First-principles data

PBEsol run on monoclinic ordered Mg0.25Cd0.5Zn0.25O (C2/m) (remark: doubtful) finished: hole effective mass (harmonic mean over directions) = 0.875 m0
rVV10 run on H3CdSI3 (P1) (remark: doubtful) finished: hole effective mass (harmonic mean over directions) = 1.016 m0
AM05 run on monoclinic SrAl2TiO6 (C2/c) (remark: doubtful) finished: hole effective mass (harmonic mean over directions) = 3.944 m0
LDA run on orthorhombic ordered KLi2Sb0.5As0.5 (Pmm2) finished: hole effective mass (harmonic mean over directions) = 0.352 m0, G_VRH = 14.89 GPa, Young's modulus (Voigt–Reuss–Hill average) = 36.46 GPa, ω_max(Γ) of the simulation cell = 451.0 cm⁻¹, energy of mixing ΔE_mix (reference states: KLi2As and KLi2Sb, both in space group Pmmn) = 7.136 meV atom⁻¹, polycrystalline Poisson's ratio ν (Hill average) = 0.224
HSEsol run on monoclinic ordered Mg0.75Zn0.25Te (Cm) finished: hole effective mass (harmonic mean over directions) = 0.390 m0
r2SCAN run on monoclinic KGaSe2 (C2/c) finished: hole effective mass (harmonic mean over directions) = 1.165 m0, G_VRH = 8.99 GPa, Young's modulus (Voigt–Reuss–Hill average) = 22.88 GPa, polycrystalline Poisson's ratio ν (Hill average) = 0.273, polycrystalline longitudinal elastic wave velocity vl = 2.805 km s⁻¹, transverse sound velocity vt of the polycrystalline aggregate = 1.568 km s⁻¹
MGGAC run on rhombohedral LaH2I (R-3m), freestanding sheet, 2-layer stack finished: hole effective mass (harmonic mean over directions) = 1.942 m0
EV93 run on orthorhombic Ca8BiAs3O2 (Amm2) finished: hole effective mass (harmonic mean over directions) = 0.331 m0
PBEsol+U run on tetragonal Cu2ZnCl4 (I-42m) finished: hole effective mass (harmonic mean over directions) = 1.518 m0
HLE16 run on orthorhombic RbAgZnS2 (Cmme) (remark: doubtful) finished: hole effective mass (harmonic mean over directions) = 1.150 m0
mBJ run on MgZnC2N4 (I212121) (remark: doubtful) finished: hole effective mass (harmonic mean over directions) = 2.634 m0
LDA run on monoclinic WMo2Se4Te2 (Cm) finished: hole effective mass (harmonic mean over directions) = 1.028 m0
r2SCAN run on BeAg2SnSe4 (I-4) finished: hole effective mass (harmonic mean over directions) = 0.347 m0
r2SCAN run on monoclinic ordered AgBS0.5Se1.5 (C2) (remark: doubtful) finished: hole effective mass (harmonic mean over directions) = 0.367 m0
PBEsol run on monoclinic Mg6Se4TeS (Cm) finished: hole effective mass (harmonic mean over directions) = 0.541 m0, G_VRH = 14.80 GPa, Young's modulus (Voigt–Reuss–Hill average) = 40.18 GPa, ω_max(Γ) of the simulation cell = 335.7 cm⁻¹, energy of mixing ΔE_mix (reference states: Mg3Se2Te and Mg3Se2S, both in space group P3m1) = 1.861 meV atom⁻¹, polycrystalline Poisson's ratio ν (Hill average) = 0.357
rVV10 run on CdI2-type calcium iodide (P-3m1), freestanding sheet, 2-layer stack finished: hole effective mass (harmonic mean over directions) = 0.560 m0